Task: estimate the r²SCAN+rVV10 result for C8H7BaNO5 (P-1).
Answer: nearest neighbours (Ba–O) 2.67 Å

Task: estimate the r²SCAN+U result for CrCl2 (chromous chloride) (Pnnm).
Answer: nearest neighbours (Cr–Cl) 2.39 Å

Q: What does r2SCAN meta-GGA give for Pt4GaSb (P4/mmm)?
A: The nearest neighbours (Pt–Ga) is 2.54 Å and the nearest neighbours (Pt–Sb) is 2.69 Å.

Task: estimate the r²SCAN+rVV10 result for CsAgAl2Cl8 (P-3).
Answer: nearest neighbours (Al–Cl) 2.15 Å, nearest neighbours (Ag–Cl) 2.74 Å and nearest neighbours (Cs–Cl) 3.68 Å